Simulation summary

Q: What does r²SCAN give for LaBrClI (space group Pm)?
A: The theoretical band gap E<sub>g</sub> is 2.99 eV.

Q: What does HISS give for Ti<sub>3</sub>NbN<sub>4</sub> (space group Pmmm) (on the lattice of HfTi3N4)?
A: The theoretical band gap E<sub>g</sub> is 0.00 eV.

Q: What does HSE06 give for MoWSiN (space group Pmm2)?
A: The DOS within ~0.2 eV of E<sub>F</sub> is 0.319 states/eV per atom and the mean Fermi speed is 4.677 10⁵ m/s.

Task: estimate the revTPSS result for ordered TaMoSe<sub>2.5</sub>Te<sub>1.5</sub> (space group P3m1).
Answer: DOS within ~0.4 eV of E<sub>F</sub> 0.426 states/eV per atom and maximum site-projected spin moment 0.003 μ_B

Task: estimate the r²SCAN result for VPbO2 (space group R-3m) (+3% uniaxial strain along [1-100]).
Answer: magnetization M 0.46 μB/atom

Q: What does LDA give for MgZn4Se3Te2 (space group R3m) (-2% biaxial strain in the (0001) plane)?
A: The volume is 24.2 Å³ per atom.

Task: estimate the GGA-PBEsol result for SrGe<sub>2</sub>Br<sub>5</sub>Cl (space group Cm) (remark: without LO-TO splitting).
Answer: ω<sub>max</sub>(Γ) 193 1/cm

Q: What does SevenNet-0 (machine-learned potential) give for Ag<sub>2</sub>SrS<sub>2</sub> (space group I4/mmm)?
A: The elastic constant C<sub>44</sub> is 1.43 GPa, the ν<sub>H</sub> is 0.419, the aggregate compressional wave velocity V<sub>P</sub> is 3.529 km/s, the polycrystalline transverse sound velocity is 1.315 km/s and the Debye temperature Θ<sub>D</sub> from the average sound velocity is 159.0 K.

Task: estimate the GGA-PBEsol result for Fe<sub>2</sub>BaPAs (space group I4mm).
Answer: volume 18.0 Å³ per atom

Q: What does r2SCAN+D3(BJ) give for WK<sub>3</sub>O<sub>3</sub>F<sub>3</sub> (space group R3)?
A: The electron band mass is 2.87 m₀.

Task: estimate the optB88-vdW result for Hf3NbCN2 (space group I4mm).
Answer: DOS within ~0.2 eV of E<sub>F</sub> 0.371 states/eV per atom

Task: estimate the SevenNet-0 (machine-learned potential) result for Ga<sub>2</sub>Ba (space group Fd-3m).
Answer: lowest optical phonon frequency at Γ (imaginary shown as negative) -38.05 1/cm